a calculation of effective masses (r2SCAN on HSE06's structure, without spin-orbit coupling) run on cadmium germanium nitride in I4̄2d, no. 122 finished: ⟨mh*⟩ = 1.27 m_0, electron DOS mass = 0.15 m_0, minimum directional electron effective mass = 0.14 m_0, heaviest principal electron mass = 0.16 m_0, vertical energy gap from the conduction band edge to the next band up = 2.46 eV, hole density-of-states effective mass (r2SCAN) = 2.60 m_0